First-principles data

Within the study of a defect (r2SCAN+rVV10, against HSE06's band edges), H in an interstitial position in orthorhombic BrCuSe$_{3}$ in #53 is found to have a formation energy of the defect with the Fermi level at mid-gap, under growth conditions that favour it of 1.62 eV and a ΔE$_{form}$(H_i, q = +1) at the VBM of 1.11 eV.
An In-on-Cd substitution in rhombohedral Br$_{8}$Cd$_{3}$Tl$_{2}$ in #166 was studied in the study of a defect (r2SCAN+rVV10, against HSE06's band edges), where its formation energy of the defect with the Fermi level at mid-gap, under growth conditions that favour it equals 0.23 eV.